With HSE06 hybrid DFT, we obtain for AuInO₂ [R3̄m, No. 166] a calculated minimum direct energy gap of 2.52 eV and a calculated E_g (with SOC) of 0.96 eV. Calculations on PbCu₂SiTe₄ [P3₁21, No. 152] with r2SCAN meta-GGA yield a mean atomic volume of 29.3 Å³/atom. Calculations on Ca3Sc2Ta2Mo3O20 [C2/c] with HSE06 hybrid DFT yield a formation energy per atom of -2.82 eV/atom. With r2SCAN meta-GGA, we obtain for CoNi₅Si₂ [P4/mmm, No. 123] a magnetic moment per atom of 0.00 μB/atom. Calculations on CaMg2Bi2 [P-3m1] with HSE06 hybrid DFT yield a formation energy per atom of -0.68 eV/atom. Calculations on Co₄IrPt [P4/mmm, No. 123] with r2SCAN meta-GGA yield a ρ of 13.81 g/cm³, an energy relative to competing phases of 78 meV/atom, a cohesive energy per atom of 5.29 eV/atom and a D(E_F) of 0.90 per eV per atom. With r2SCAN meta-GGA, we obtain for HfTa₉Nb₂C₆ [P31m, No. 157] a bulk modulus K of 257 GPa. Calculations on Sc2Au3Al5 [Cmc21] with r2SCAN meta-GGA yield a bulk modulus K of 113 GPa.